Formula, Space group, Case, Functional, Result
D024 TiPd₃, P6₃/mmc, "Fe_Ti (site 2 of 2), 1 of 12 replaced", PBEsol, substitution energy E_sub 2.11 eV
CoPt₄Ni₄, I4/mmm, -, r2SCAN, cell length a 7.964 Å; c lattice constant 3.690 Å; calculated density 15.24 g/cm^3; ⟨dNN⟩ 2.587 Å; avg. distance from Pt to its 12 NNs 2.650 Å